First-principles data

r²SCAN predicts that a (101)-oriented surface of scheelite-type scandium orthovanadate (space group I41/a) (8.8 Å thick film) has a surface energy of 0.94 J/m2. r2SCAN+rVV10 predicts that the (110) surface of Ni3ZnAl2 (space group P4/mmm) (8.1 Å film) has a surface energy of 1.98 J/m2. MACE-MPA-0+D3(BJ) (machine-learned potential) gives a (001)-oriented surface of HfSn2SiO8 (space group Immm) (10.0 Å thick film) a surface energy of 1.22 J/m2. MACE-MPA-0 (machine-learned potential) gives a (110)-oriented surface of CaLa intermetallic (space group P4/nmm) (7.9 Å thick film) a surface energy of 0.55 J/m2.